Crystal, Symmetry, Theory, Result
Tl2Ni3Se4, #69, HSE06 hybrid DFT, computed smallest direct gap 1.068 eV
Pt4Mg3Al, #139, r2SCAN meta-GGA, volume 15.1 Å³/atom
FePdSe4, #14, r2SCAN meta-GGA, volume 17.9 Å³/atom
YIrFeB2, #119, DFT-LDA, volume 12.6 Å³/atom